Computed values

Crystal & Space group & Method & Result \\
\hline
FeCoIrAl & #216 & r2SCAN & calculated band gap including spin-orbit coupling 0.00 eV \\
CaMgIn & #129 & r2SCAN & EFG V_zz (Ca) 0.08 ×10²¹ V/m²; asymmetry parameter of the electric field gradient at Ca 0.00; absolute value of eQV_zz/h at the calcium nucleus 0.075 MHz; highest NQR transition frequency for Ca 0.016 MHz; EFG V_zz (Mg) -0.56 ×10²¹ V/m²; asymmetry parameter of the electric field gradient at Mg 0.00 \\
La2CuN2 & #139 & r2SCAN & average net Bader charge per La atom 1.66 e; average net Bader charge per Cu atom -0.02 e; average net Bader charge per N atom -1.65 e \\
Ba2Cu4Te4O11Cl4 & #2 & r²SCAN shifted to the HSE06 gap & long-wavelength index of refraction 1.94; ε_∞ 3.77; index of refraction n for 589 nm light 2.00; birefringence in the long-wavelength limit 0.137; birefringence value (Δn) at λ = 589 nm 0.166; energy at which direct absorption first reaches 1 per micrometre 2.55 eV \\
CsRbNpO4 & #107 & r²SCAN+U & EFG V_zz (Cs) -1.95 ×10²¹ V/m²; asymmetry parameter of the electric field gradient at Cs 0.00; absolute value of eQV_zz/h at the cesium nucleus 0.162 MHz; highest NQR transition frequency for Cs 0.035 MHz; EFG V_zz (Rb) 0.96 ×10²¹ V/m²; asymmetry parameter of the electric field gradient at Rb 0.00 \\
Bi2O2S & #139 & r²SCAN shifted to the HSE06 gap & real part of the refractive index at 589 nm with the electric field perpendicular to c 3.53; RI at 589 nm (along c) 3.10 \\
Ba4CoTa10O30 & Imm2 & HSE06 & maximum absolute local magnetic moment on Co (atomic-sphere integration) 2.65 μB \\
Zn(IO3)2·2H2O & #2 & r²SCAN+rVV10 shifted to the HSE06 gap & energy at which direct absorption first reaches 1 per micrometre 5.22 eV; calculated offset of the absorption onset above the band gap 0.45 eV; energy at which direct absorption first reaches 10 per micrometre 5.38 eV; α_dir(589 nm) 0.00 per μm; maximum theoretical PV efficiency for a 0.5-micrometer-thick absorber (direct absorption only) 0.0 % \\
FeTaO4 & #65 & r²SCAN+U & distance to the convex hull 33 meV per atom; density ρ 7.45 g/cc; energy of formation including the spin-orbit interaction -2.556 eV per atom \\
BaCaZnO3 & #63 & HSE06 & calculated VBM–CBM gap 4.4 eV \\
Ru2Ir3 & #15 & r2SCAN & average QTAIM atomic volume of Ru 12.7 Å3; average QTAIM atomic volume of Ir 14.7 Å3 \\
Li2DyIO6 & #148 & r²SCAN shifted to the HSE06 gap & real part of the refractive index at 589 nm with the electric field perpendicular to c 1.83; RI at 589 nm (along c) 1.86 \\